Computed values

Within HSE06 on r2SCAN+rVV10 geometries, Sm-substituted Pbca HfO$_{2}$ (antipolar orthorhombic), Sm/(all cations) = 12.5%, compensating O vacancy site fraction = 3.12% (σ = 0, single SQS configuration, Hf$_{28}$Sm$_{4}$O$_{62}$) (remark: not checked against measurements) is found to have an energy relative to the polar orthorhombic Pca2_1 phase of 1.6 meV per formula unit.
non-polar orthorhombic (Pbcn) HfO2 with Al on 6.25% of the cation sites and F on 3.12% of the anion sites (stress-free, one quasi-random Hf30Al2O62F2 cell) was studied in r2SCAN (remark: not checked against measurements), where its energy relative to the polar orthorhombic Pca2_1 phase equals -2.8 meV per formula unit.
Pb-substituted Pbca ZrO$_{2}$ (antipolar orthorhombic), Pb/(all cations) = 3.12%, compensating O vacancy site fraction = 1.56% (σ = 0, single SQS configuration, Zr$_{31}$PbO$_{63}$) was studied in HSE06 on r2SCAN+rVV10 geometries (remark: not checked against measurements), where its energy relative to the polar orthorhombic Pca2_1 phase equals -4.3 meV per formula unit.
monoclinic (P21/c) ZrO2 with uncompensated vacancies on 3.12% of the O sites (stress-free, Zr32O62 cell) was studied in PBEsol (remark: not checked against measurements), where its energy relative to the polar orthorhombic Pca2_1 phase equals -43.2 meV per formula unit.
Pbcn Hf$_{0.5}$Zr$_{0.5}$O$_{2}$ with Ge on 3.12% of cation sites and uncompensated O vacancies on 1.56% of O sites (σ = 0, single SQS configuration, Zr$_{16}$Hf$_{15}$GeO$_{63}$) was studied in PBEsol (remark: not checked against measurements), where its energy relative to the polar orthorhombic Pca2_1 phase equals 93.3 meV per formula unit.
tetragonal (P42/nmc) ZrO$_{2}$:Gd,F with Gd at a cation-site fraction of 6.25% and F at an anion-site fraction of 3.12% (σ = 0, single SQS configuration, Zr$_{30}$Gd$_{2}$O$_{62}$F$_{2}$) was studied in LDA (remark: the same calculation in r2SCAN+rVV10 missed its lab check), where its energy relative to the polar orthorhombic Pca2_1 phase equals 6.9 meV per formula unit.
Within LDA, Zn-doped monoclinic ZrO$_{2}$ (P21/c) with Zn on 3.12% of cation sites and charge-compensating vacancies on 1.56% of O sites (σ = 0, single SQS configuration, Zr$_{31}$ZnO$_{63}$) (remark: not checked against measurements) is found to have an energy relative to the polar orthorhombic Pca2_1 phase of -39.1 meV per formula unit.
In-Ta co-doped m-Hf$_{0.5}$Zr$_{0.5}$O$_{2}$ (P21/c), 6.25 cat% In and 6.25 cat% Ta (σ = 0, single SQS configuration, Hf$_{14}$Zr$_{14}$In$_{2}$Ta$_{2}$O$_{64}$) was studied in LDA (remark: not checked against measurements), where its energy relative to the polar orthorhombic Pca2_1 phase equals -36.9 meV per formula unit.
aluminum and tantalum co-doped tetragonal-phase HfO$_{2}$ (P42/nmc), at 12.5% and 12.5% of cation sites, respectively (σ = 0, single SQS configuration, Hf$_{24}$Al$_{4}$Ta$_{4}$O$_{64}$) was studied in r2SCAN+rVV10 (remark: this method missed its lab check; the tetragonal cell is distorted, and is tetragonal only on average), where its energy relative to the polar orthorhombic Pca2_1 phase equals 2.3 meV per formula unit.
Within HSE06 on r2SCAN+rVV10 geometries, monoclinic (P21/c) Hf$_{0.5}$Zr$_{0.5}$O$_{2}$ with La on 6.25% and Y on 6.25% of cation sites and compensating vacancies on 3.12% of O sites (σ = 0, single SQS configuration, Hf$_{14}$Zr$_{14}$La$_{2}$Y$_{2}$O$_{62}$) (remark: not checked against measurements) is found to have an energy relative to the polar orthorhombic Pca2_1 phase of -26.4 meV per formula unit.
Within PBEsol, Co-doped monoclinic HfO$_{2}$ (P21/c) with Co on 6.25% of cation sites and charge-compensating vacancies on 3.12% of O sites (σ = 0, single SQS configuration, Hf$_{30}$Co$_{2}$O$_{62}$) (remark: not checked against measurements) is found to have an energy relative to the polar orthorhombic Pca2_1 phase of -65.3 meV per formula unit.
Within r2SCAN, cerium-doped tetragonal-phase ZrO$_{2}$ (P42/nmc), doping level 18.8% of cation sites (σ = 0, single SQS configuration, Zr$_{26}$Ce$_{6}$O$_{64}$) (remark: the same calculation in r2SCAN+rVV10 missed its lab check) is found to have an energy relative to the polar orthorhombic Pca2_1 phase of -1.2 meV per formula unit.
Within LDA, the antipolar Pbca phase of Hf$_{0.5}$Zr$_{0.5}$O$_{2}$ with 6.25% Ge substitution on the cation sublattice (σ = 0, single SQS configuration, Hf$_{15}$Zr$_{15}$Ge$_{2}$O$_{64}$) (remark: not checked against measurements) is found to have an energy relative to the polar orthorhombic Pca2_1 phase of 2.3 meV per formula unit.
Within LDA, Gd/Ta-codoped Hf$_{0.5}$Zr$_{0.5}$O$_{2}$ in the antipolar Pbca phase, 6.25 cation% Gd and 6.25 cation% Ta (σ = 0, single SQS configuration, Hf$_{14}$Zr$_{14}$Gd$_{2}$Ta$_{2}$O$_{64}$) (remark: not checked against measurements) is found to have an energy relative to the polar orthorhombic Pca2_1 phase of -16.2 meV per formula unit.
Within r2SCAN+rVV10, oxygen-deficient antipolar Pbca ZrO$_{2}$ with cation fractions of 6.25% Gd and 3.12% Ge compensated by vacancies at 1.56% of the oxygen positions (σ = 0, single SQS configuration, Zr$_{29}$Gd$_{2}$GeO$_{63}$) (remark: not checked against measurements) is found to have an energy relative to the polar orthorhombic Pca2_1 phase of -8.3 meV per formula unit.
Within HSE06 on r2SCAN+rVV10 geometries, La/Ta-codoped Hf$_{0.5}$Zr$_{0.5}$O$_{2}$ in the antipolar Pbca phase, 6.25 cation% La and 6.25 cation% Ta (σ = 0, single SQS configuration, Hf$_{14}$Zr$_{14}$La$_{2}$Ta$_{2}$O$_{64}$) (remark: not checked against measurements) is found to have an energy relative to the polar orthorhombic Pca2_1 phase of -9.6 meV per formula unit.
ZrO$_{2}$ in the antipolar Pbca phase with Ge substituting on 6.25% of cation sites and uncompensated V_O on 3.12% of O sites (σ = 0, single SQS configuration, Zr$_{30}$Ge$_{2}$O$_{62}$) was studied in LDA (remark: not checked against measurements), where its energy relative to the polar orthorhombic Pca2_1 phase equals -7.9 meV per formula unit.
Within LDA, Mg-substituted Pbca Hf$_{0.5}$Zr$_{0.5}$O$_{2}$ (antipolar orthorhombic), Mg/(all cations) = 9.38%, compensating O vacancy site fraction = 4.69% (σ = 0, single SQS configuration, Zr$_{15}$Hf$_{14}$Mg$_{3}$O$_{61}$) (remark: not checked against measurements) is found to have an energy relative to the polar orthorhombic Pca2_1 phase of -15.7 meV per formula unit.
silicon-doped tetragonal-phase HfO$_{2}$ (P42/nmc), doping level 3.12% of cation sites (σ = 0, single SQS configuration, Hf$_{31}$SiO$_{64}$) was studied in r2SCAN (remark: the same calculation in r2SCAN+rVV10 missed its lab check; the tetragonal cell has distorted in this method), where its energy relative to the polar orthorhombic Pca2_1 phase equals 21.2 meV per formula unit.
B-doped monoclinic ZrO$_{2}$ (P21/c) with B on 12.5% of cation sites and charge-compensating vacancies on 3.12% of O sites (σ = 0, single SQS configuration, Zr$_{28}$B$_{4}$O$_{62}$) was studied in HSE06 on r2SCAN+rVV10 geometries (remark: not checked against measurements; the polar phase is strongly distorted), where its energy relative to the polar orthorhombic Pca2_1 phase equals -72.0 meV per formula unit.
tetragonal (P42/nmc) ZrO2 with Al on 6.25% of the cation sites, Y on 6.25% of the cation sites and compensating vacancies on 3.12% of the O sites (stress-free, one quasi-random Zr28Al2Y2O62 cell) was studied in r2SCAN (remark: the same calculation in r2SCAN+rVV10 missed its lab check; a more distorted form of the stress-free polar phase is lower), where its energy relative to the polar orthorhombic Pca2_1 phase equals -49.6 meV per formula unit.
tetragonal (P42/nmc) HfO2 with Al on 6.25% of the cation sites and Nb on 6.25% of the cation sites (stress-free, one quasi-random Hf28Al2Nb2O64 cell) was studied in r2SCAN+rVV10 (remark: this method missed its lab check; the tetragonal cell is distorted, and is tetragonal only on average), where its energy relative to the polar orthorhombic Pca2_1 phase equals 26.7 meV per formula unit.
antipolar orthorhombic (Pbca) HfO2 with La on 6.25% of the cation sites, Y on 6.25% of the cation sites and compensating vacancies on 3.12% of the O sites (stress-free, one quasi-random Hf28La2Y2O62 cell) was studied in PBEsol (remark: not checked against measurements), where its energy relative to the polar orthorhombic Pca2_1 phase equals -2.9 meV per formula unit.
tellurium-doped tetragonal-phase ZrO$_{2}$ (P42/nmc), doping level 6.25% of cation sites (σ = 0, single SQS configuration, Zr$_{30}$Te$_{2}$O$_{64}$) was studied in r2SCAN (remark: the same calculation in r2SCAN+rVV10 missed its lab check), where its energy relative to the polar orthorhombic Pca2_1 phase equals 48.5 meV per formula unit.
Within LDA, lanthanum and tungsten co-doped tetragonal-phase HfO$_{2}$ (P42/nmc), at 12.5% and 6.25% of cation sites, respectively (σ = 0, single SQS configuration, Hf$_{26}$La$_{4}$W$_{2}$O$_{64}$) (remark: the same calculation in r2SCAN+rVV10 missed its lab check; the tetragonal cell is distorted, and is tetragonal only on average) is found to have an energy relative to the polar orthorhombic Pca2_1 phase of -17.6 meV per formula unit.
Within r2SCAN, La/Nb-codoped ZrO$_{2}$ in the antipolar Pbca phase, 3.12 cation% La and 3.12 cation% Nb (σ = 0, single SQS configuration, Zr$_{30}$LaNbO$_{64}$) (remark: not checked against measurements) is found to have an energy relative to the polar orthorhombic Pca2_1 phase of -9.8 meV per formula unit.
Within PBEsol, Er-substituted Pbca Hf$_{0.5}$Zr$_{0.5}$O$_{2}$ (antipolar orthorhombic), Er/(all cations) = 12.5%, compensating O vacancy site fraction = 3.12% (σ = 0, single SQS configuration, Hf$_{14}$Zr$_{14}$Er$_{4}$O$_{62}$) (remark: not checked against measurements) is found to have an energy relative to the polar orthorhombic Pca2_1 phase of -0.7 meV per formula unit.
Within r2SCAN, P42/nmc-phase ZrO$_{2}$ with 4.69% O-site vacancies left uncompensated (no external stress, supercell composition Zr$_{32}$O$_{61}$) (remark: the same calculation in r2SCAN+rVV10 missed its lab check) is found to have an energy relative to the polar orthorhombic Pca2_1 phase of 17.3 meV per formula unit.
Within r2SCAN+rVV10, antipolar orthorhombic (Pbca) HfO2 with Gd on 3.12% of the cation sites and Nb on 3.12% of the cation sites (stress-free, one quasi-random Hf30GdNbO64 cell) (remark: not checked against measurements) is found to have an energy relative to the polar orthorhombic Pca2_1 phase of -19.8 meV per formula unit.
oxygen-deficient antipolar Pbca HfO$_{2}$ with cation fractions of 12.5% Al and 6.25% Ti compensated by vacancies at 3.12% of the oxygen positions (σ = 0, single SQS configuration, Hf$_{26}$Al$_{4}$Ti$_{2}$O$_{62}$) was studied in r2SCAN (remark: not checked against measurements; the polar phase is strongly distorted), where its energy relative to the polar orthorhombic Pca2_1 phase equals 20.3 meV per formula unit.
Al,Y-codoped t-Hf$_{0.5}$Zr$_{0.5}$O$_{2}$ (P42/nmc) with 3.12% Al and 3.12% Y on the cation sublattice and 1.56% of O sites vacant for charge compensation (σ = 0, single SQS configuration, Hf$_{15}$Zr$_{15}$AlYO$_{63}$) was studied in HSE06 on r2SCAN+rVV10 geometries (remark: the same calculation in r2SCAN+rVV10 missed its lab check), where its energy relative to the polar orthorhombic Pca2_1 phase equals 16.7 meV per formula unit.
the antipolar Pbca phase of Hf$_{0.5}$Zr$_{0.5}$O$_{2}$ with 18.8% Sn substitution on the cation sublattice (σ = 0, single SQS configuration, Hf$_{13}$Zr$_{13}$Sn$_{6}$O$_{64}$) was studied in r2SCAN+rVV10 (remark: not checked against measurements), where its energy relative to the polar orthorhombic Pca2_1 phase equals -10.6 meV per formula unit.